| formula | symmetry | system | theory | result |
|---|---|---|---|---|
| RhPtO4 | Cmmm | uniaxial strain ε = -1.5% along [010] | PBEsol | maximum distance from Rh to its first-shell neighbors 1.979 angstrom; mean ε_trans 0.277 % |
| Ta3Ru2Rh2Co5 | Pmm2 | (001)-plane biaxial strain: +3% | PBE | maximum distance from Rh to its first-shell neighbors 2.744 angstrom; relative change in the (001) interplanar spacing -3.176 % |
| CaZrRh2In10 | Pmmm | uniaxial strain ε = -2.4% along [001] | PBE | maximum distance from Rh to its first-shell neighbors 2.789 angstrom; mean ε_trans 0.705 % |